First-principles data

BaGdCo3B3F (space group P4/nmm) was studied in r2SCAN (remark: the magnetic order is undecided), where its magnetic moment equals 0.79 μB per atom. PbLa7GaAl7O24 (1-11) (space group P1) was studied in r2SCAN, where its E_surf equals 1.41 J m⁻². Within r2SCAN, Ti3O3N2 (space group Cmcm) is found to have a density of 3.99 g cm⁻³, an E_hull (compound itself excluded from the hull) of 14 meV atom⁻¹ and an atomization energy per atom of 6.62 eV per atom. Li2As7Te12 (space group Cm) was studied in r2SCAN, where its density equals 5.78 g cm⁻³, its E_hull (compound itself excluded from the hull) equals 51 meV atom⁻¹, its atomization energy per atom equals 2.52 eV per atom and its density of states at the Fermi level equals 0.24 per eV per atom. Within r2SCAN, the (110) surface of ScTc4Ge2 (space group Pnnm) is found to have a non-dissociative N2 adsorption energy with the r2SCAN functional of -0.90 eV. Within r2SCAN, Zn14InGa3O20 (space group P2/m) is found to have a heat of formation of -1.74 eV per atom. NaCo4GeO10 (space group C2/m) was studied in r2SCAN, where its modulus of rigidity (G) equals 35 GPa and its E-modulus equals 89 GPa. Within r²SCAN+rVV10, Cs2PtTe2 (space group Immm) is found to have an average volume per atom of 37.6 Å³ per atom. Sn4Se7 (space group R-3) was studied in r²SCAN+rVV10, where its modulus of rigidity (G) equals 19 GPa and its E-modulus equals 48 GPa. LaAcCoAlO6 (10-14) (space group R3) (non-spin-polarized) was studied in r2SCAN, where its E_surf equals 1.63 J m⁻². Within r2SCAN, Ir13Al12Si16 (space group Pm-3m) is found to have a bulk modulus B0 of 186 GPa. MnIn15Te7Se16Br (space group Cm) was studied in r²SCAN+rVV10, where its density equals 4.92 g cm⁻³, its E_hull (compound itself excluded from the hull) equals 29 meV atom⁻¹ and its atomization energy per atom equals 3.23 eV per atom.